When Mo(CO)6 adsorbed on fluorinated anatase TiO2(101), with 5.2 terminal F and 5.2 bridging F per nm² (intact molecule, surface coverage 0.86 nm^-2) is calculated with r2SCAN+rVV10 (remark: the gap nearly closes, so it's sensitive to the cell and method), the shortest nonbonded distance from adsorbate O to surface Ti is 3.67 Å.